Calculated properties

Compound; Symmetry; System; Theory; Remark; Energy of defect formation with the Fermi level at the gap centre [eV]
tetragonal lithium uranium oxide Li4UO5; I4/m; V_{Li} center, optimal growth conditions for forming the defect; r2SCAN with HSE06 band edges; further charges may be stable; 0.85
MgHgTe2; I-42d; Mg vacancy, in the growth that favours it most; r2SCAN+rVV10 with HSE06 band edges; further charges may be stable; 1.10
ilmenite-type CuVO3; R-3; V vacancy, in the growth that favours it most; r2SCAN with HSE06 band edges; further charges may be stable; 3.15
monoclinic BiCdS2Br; C2/m; Cd_{Bi} center, optimal growth conditions for forming the defect; r2SCAN with HSE06 band edges; -; 1.09
monoclinic bismuth selenite; P2_1/c; F_{O} center, site 4e, (x, y, z) = (0.06, 0.05, 0.43), μ limit with the lowest defect E_form; r2SCAN with HSE06 band edges; -; 0.93
Mg2(BO3)F; Pnma; F on O's site, site 4c at 0.03 0.25 0.86, in the growth that favours it most; r2SCAN with HSE06 band edges; -; 0.67
monoclinic magnesium zirconium titanium nitride Mg3ZrTi2N6; C2/m; V_{Ti} center, optimal growth conditions for forming the defect; r2SCAN with HSE06 band edges; "further charges may be stable; By its imaginary polar vibration the perfect crystal would distort at 0 K, and these numbers are for the undistorted form"; 5.69
GaAl2N3; Cm; interstitial N, in the growth that favours it most; r2SCAN with HSE06 band edges; further charges may be stable; 5.58
zinkosite (zinc sulfate); -; Zn_{i} center, optimal growth conditions for forming the defect; r2SCAN with HSE06 band edges; "further charges may be stable; By its imaginary polar vibration the perfect crystal would distort at 0 K, and these numbers are for the undistorted form"; 1.37
Mg6SnO8; Fm-3m; interstitial Mg, in the growth that favours it most; r2SCAN with HSE06 band edges; "further charges may be stable; The perfect crystal gains by a distortion that a defect or a carrier set off in another calculation, so it is probably unstable at 0 K, and these numbers are for the undistorted form"; -0.98
trigonal mercury cadmium selenide HgCd4Se5; P3m1; V_{Cd} center, growth environment in which the defect forms most readily, lattice site 1b (1/3, 2/3, 0.1); r2SCAN+rVV10 with HSE06 band edges; -; 0.81
HgZn2Te3; Cc; Fe on Zn's site, site 4a at 0.0 0.42 0.0, in the growth that favours it most; r2SCAN+rVV10 with HSE06 band edges; further charges may be stable; 0.40
monoclinic BiSb7Te12; C2/m; Pb_{Bi} center, optimal growth conditions for forming the defect; r2SCAN+rVV10 with HSE06 band edges; -; -0.24
La2W2O9; P-1; interstitial La, in the growth that favours it most; r2SCAN with HSE06 band edges; -; 0.93
InGa2As3; Cc; Sn on In's site, in the growth that favours it most; r2SCAN+rVV10 with HSE06 band edges; -; 0.04
CuAl3As2Se2; P-4m2; As vacancy, in the growth that favours it most; r2SCAN with HSE06 band edges; further charges may be stable; 3.98